Task: estimate the r²SCAN result for Sn2Si2CGe3 (Cmm2) (remark: doubtful: it includes the strain energy of another functional's geometry).
Answer: formation energy from the elements 0.26 eV atom⁻¹

Task: estimate the PBEsol result for LiAgCl2 (R-3m).
Answer: formation energy from the elements -1.14 eV atom⁻¹

Q: What does PET-OMat-S (machine-learned potential) give for intermetallic BaPb (Cmcm)?
A: The formation energy from the elements is -0.59 eV atom⁻¹.
When it is measured, the formation enthalpy is -150 kJ/mol.

Q: What does PBE give for HfWO5 (Amm2) (remark: doubtful: it includes the strain energy of another functional's geometry)?
A: The formation energy from the elements is -2.60 eV atom⁻¹.

Task: estimate the LDA result for Na4Cd2CS2 (P4/mmm) (remark: doubtful: it includes the strain energy of another functional's geometry).
Answer: formation energy from the elements -0.12 eV atom⁻¹

Task: estimate the MACE-MPA-0 (machine-learned potential) result for intermetallic CoCuAl2 (P4/mmm).
Answer: formation energy from the elements -0.42 eV atom⁻¹

Q: What does r²SCAN give for VNbSi4 (vanadium niobium silicide) (C2/m)?
A: The formation energy from the elements is -0.38 eV atom⁻¹.

Q: What does SevenNet-0 (machine-learned potential) give for intermetallic CoNi2 (Fm-3m)?
A: The formation energy from the elements is 0.55 eV atom⁻¹.

Task: estimate the MACE-MPA-0 (machine-learned potential) result for Pb3ZrTi2O9 (lead zirconium titanium oxide) (P4/mmm).
Answer: formation energy from the elements -2.45 eV atom⁻¹

Q: What does PBE give for Ge4Si5C5 (Cm)?
A: The formation energy from the elements is 0.47 eV atom⁻¹.

Q: What does TPSS give for CaZn2As2 (calcium zinc arsenide) (P-3m1) (remark: doubtful: it includes the strain energy of another functional's geometry)?
A: The formation energy from the elements is -0.66 eV atom⁻¹.

Q: What does PBE+D3(BJ) give for AgGaOSe (Pmm2)?
A: The formation energy from the elements is -0.35 eV atom⁻¹.

Q: What does PBE give for Ta2NbCN2 (Cm)?
A: The formation energy from the elements is -0.89 eV atom⁻¹.

Q: What does PBE+D3(BJ) give for MgHg5Se3Te3 (P3m1)?
A: The formation energy from the elements is -0.30 eV atom⁻¹.

Q: What does PBEsol give for Pb2HfTiO6 (I4/m)?
A: The formation energy from the elements is -2.53 eV atom⁻¹.

Q: What does rev-vdW-DF2 give for SnBi2Te4 (tin bismuth telluride) (R-3m)?
A: The formation energy from the elements is -0.25 eV atom⁻¹.
As measured, it has a formation enthalpy of -170.5 kJ/mol (298 K, EMF).

Task: estimate the LDA result for Zn4AlVO8 (zinc aluminum vanadium oxide) (P2/m) (remark: doubtful: it includes the strain energy of another functional's geometry).
Answer: formation energy from the elements -2.17 eV atom⁻¹

Task: estimate the r²SCAN result for MnCoAlSi (manganese cobalt aluminum silicide) (F-43m) (remark: doubtful: it includes the strain energy of another functional's geometry).
Answer: formation energy from the elements -0.33 eV atom⁻¹

Task: estimate the PBEsol result for Sr2HfZrO6 (P4/m) (remark: doubtful: it includes the strain energy of another functional's geometry).
Answer: formation energy from the elements -3.44 eV atom⁻¹

Q: What does PBEsol give for intermetallic TiTaNb2Co4 (Amm2)?
A: The formation energy from the elements is -0.22 eV atom⁻¹.

Task: estimate the PBE+U result for Tm2GdMn6Ge6 (thulium gadolinium manganese germanide) (I4/mmm).
Answer: formation energy from the elements -0.46 eV atom⁻¹

Q: What does PET-OMat-S (machine-learned potential) give for In2BAlN4 (Cm)?
A: The formation energy from the elements is -0.26 eV atom⁻¹.

Task: estimate the MACE-MPA-0 (machine-learned potential) result for ordered In0.5Al0.5N (I-42d).
Answer: formation energy from the elements -0.69 eV atom⁻¹

Q: What does SevenNet-l3i5 (machine-learned potential) give for MnRh3B2C2 (P-6m2)?
A: The formation energy from the elements is 0.14 eV atom⁻¹.

Task: estimate the optB88-vdW result for HfTiTaN3 (P-3m1) (remark: doubtful: it includes the strain energy of another functional's geometry).
Answer: formation energy from the elements -1.72 eV atom⁻¹

Q: What does PBE give for Ga3AlO6 (Cm)?
A: The formation energy from the elements is -2.13 eV atom⁻¹.

Task: estimate the SevenNet-l3i5 (machine-learned potential) result for Sn3Si2C (I-4m2).
Answer: formation energy from the elements 0.52 eV atom⁻¹

Task: estimate the PET-OMat-S (machine-learned potential) result for intermetallic FeNi9 (P-6m2).
Answer: formation energy from the elements 0.01 eV atom⁻¹

Task: estimate the SevenNet-0+D3(BJ) (machine-learned potential) result for ordered ScI1.5Br1.5 (R3).
Answer: formation energy from the elements -1.82 eV atom⁻¹

Task: estimate the PET-OMat-S (machine-learned potential) result for NiCuAl2 (P4mm).
Answer: formation energy from the elements -0.33 eV atom⁻¹

Q: What does PBE+D3 give for Zn2SeTe (P3m1)?
A: The formation energy from the elements is -0.40 eV atom⁻¹.

Q: What does PBE give for Sm5Rh7CoSn15 (Pm)?
A: The formation energy from the elements is -0.62 eV atom⁻¹.